First-principles data

(101) CeRuAsO surface (space group P4/nmm, tetragonal), film 7.2 angstroms in thickness
functional: DFT-PBEsol
average distance from each atom to its closest neighbor: 2.283 Å
slab thickness between the outermost nuclei: 5.839 Å
minimum interatomic distance: 2.115 Å

(0001) YAgSSe surface (space group R3̄m, rhombohedral), film 10.9 angstroms in thickness
functional: MS1
remark: doubtful: it includes the strain energy of another functional's geometry
specific surface energy: 0.2 J/m²

Ag₃Cu₄ (space group I4mm, tetragonal), Zn atom occupying a Cu lattice site (site 2 of 4), doped with 25% zinc
functional: LAK
density of states N(E) averaged over approximately EF ± 0.4 eV: 0.282 states/eV per atom

LaTiO3 (space group C2/m), (001) surface, 17.5 Å film
functional: AM05
vacuum work function: 1.3 eV

(110) AgSn₄Se₅ surface (space group I4/m, tetragonal), film 13.0 angstroms in thickness
functional: r²SCAN+SOC
density of states N(E) averaged over approximately EF ± 0.2 eV: 0.328 states/eV per atom

K₂NaSbCl₆ (space group R3, rhombohedral), neutral Cl self-interstitial, 30-atom supercell
functional: DFT-PBEsol
total spin magnetic moment of the cell: 1 μ_B
largest local magnetic moment (spin contribution): 0.193 μ_B

Sr₃Au₂Al₇ (space group C2/m, monoclinic)
functional: DFT-HSE06
density of states N(E) averaged over approximately EF ± 0.4 eV: 0.353 states/eV per atom

AgHg₂AlS₄ (space group I4̄2m, tetragonal)
functional: DFT-HSE06
calculated minimum direct band gap: 1.576 eV

NbCo₅ (space group C2/c, monoclinic), Ni atom occupying a Co lattice site (next to 10 Co and 2 Nb), 1-in-30 replacement
functional: DFT-r2SCAN
remark: doubtful
energy of substitution: -0.2 eV

(100) SrInN surface (space group P4/nmm, tetragonal), film 5.8 angstroms in thickness
functional: DFT-r2SCAN
ionization potential: 3.6 eV

Y₄RuIr (space group C2/c, monoclinic)
functional: DFT (LDA)
density of states N(E) averaged over approximately EF ± 0.4 eV: 0.845 states/eV per atom

(112̄0) HgGa₄P₄Se surface (space group R3m, rhombohedral), film 5.8 angstroms in thickness
functional: DFT-PBEsol
specific surface energy: 0.7 J/m²

(001) LiInSi₂O₆ pyroxene surface, film 10.1 angstroms in thickness
functional: SevenNet-l3i5 (machine-learned potential)
specific surface energy: 1.2 J/m²

Co₂CuAgAl₄ (space group C222, orthorhombic)
functional: DFT-HSE06
calculated band gap: 0.0 eV

(001) Au₂Al surface (space group Pnma, orthorhombic), film 17.7 angstroms in thickness
functional: DFT-PBEsol
density of states N(E) averaged over approximately EF ± 0.2 eV: 0.292 states/eV per atom

IrRhGe4 (space group I41/amd)
functional: DFT-r2SCAN
average volume per atom: 17 Å³/atom

TmPtP (space group P6̄m2, hexagonal)
functional: LDA+U
density of states N(E) averaged over approximately EF ± 0.2 eV: 1.440 states/eV per atom
⟨vF⟩: 1.931 10⁵ m/s
electron spin polarization in an energy window around EF: -70.67 %
largest local magnetic moment (spin contribution): 1.238 μ_B

(110) TiFeCuAl surface (space group F4̄3m, cubic), film 8.3 angstroms in thickness
functional: EAM (force field)
specific surface energy: 1.4 J/m²

RbMgSb (space group P4/nmm), (100) surface, 21.8 Å film
functional: DFT-r2SCAN
specific surface energy: 0.4 J/m²

(110) Hf₂VC₃ surface (space group I4/mmm, tetragonal), film 9.0 angstroms in thickness
functional: r²SCAN+SOC
remark: doubtful: it includes the strain energy of another functional's geometry
specific surface energy: 1.4 J/m²

TaPd₂Zn, film, in (110) orientation,, ca. 8 Å thick, outermost palladium exchanged for rhodium
functional: DFT-r2SCAN
density of states N(E) averaged over approximately EF ± 0.2 eV: 0.699 states/eV per atom

(010) PbSnS₂ surface (space group C2/m, monoclinic), film 4.1 angstroms in thickness
functional: WC
remark: doubtful: it includes the strain energy of another functional's geometry
specific surface energy: 0.3 J/m²

cinnabar cadmium telluride (space group P3₁21, trigonal), W atom occupying a Cd lattice site, 1-in-12 replacement
functional: DFT-PBEsol
average bond length at the dopant site (4 nearest neighbors): 2.777 Å
volume change per atom: -5.885 %

KNa₂BO₃ (space group Pmmn, orthorhombic), Sr atom occupying a Na lattice site, 1-in-8 replacement
functional: r²SCAN+D4
remark: doubtful
total spin magnetic moment of the cell: 0.000 μ_B
largest local magnetic moment (spin contribution): 0.000 μ_B

Rh₃Ga₂Al₂ (space group R3̄m, rhombohedral)
functional: DFT-r2SCAN
E_f: -0.8 eV/atom

Hf₈Al₂C₃N₃ (space group P3̄m1, trigonal)
functional: DFT-r2SCAN
length of lattice vector a: 3.247 Å
cell length c: 24.68 Å

OsAl, film, in (110) orientation,, ca. 11 Å thick, outermost osmium exchanged for iron
functional: PBEsol+DMFT
largest paramagnetic-state d-shell local moment at long times: 2.002 μ_B
largest unscreened (instantaneous) d-shell local moment: 2.373 μ_B

Ba₃Sr₄ (space group I4/mmm, tetragonal)
functional: r²SCAN+D4
E_f: 0.0 eV/atom

(001) ZrCoSi surface (space group Pnma, orthorhombic), film 17.6 angstroms in thickness
functional: r²SCAN+SOC
vacuum work function: 3.4 eV

NpS₂ (space group P4/nmm, tetragonal)
functional: DFT-r2SCAN
magnetic moment: 1.3 μ_B/atom

(100) Ba₂MgBi₂ surface (space group Cmc2₁, orthorhombic), film 5.0 angstroms in thickness
functional: HSEsol
conduction band minimum below the vacuum level: 1.6 eV

(101) Li₆S₂Se surface (space group I4/mmm, tetragonal), film 15.8 angstroms in thickness
functional: DFT-PBEsol
ionization potential: 5.0 eV